Compound & Functional & Remark & log10 k_f(200 °C) in s⁻¹ & log10 k_f(300 °C) in s⁻¹ & log10 k_f(400 °C) in s⁻¹ & 300 °C reverse rate constant per site at unit coverages, log10(k/s⁻¹) \\
\hline
reaction SiHN(CH₃)₂* → N(CH₃)₂* + SiH* on Si-terminated IrSi(011) (axes b < a < c) & harmonic transition-state theory on optB88-vdW//rev-vdW-DF2 & the same calculation in rev-vdW-DF2 missed its lab check on barriers & 5.8 & 7.2 & 8.2 & 10.9 \\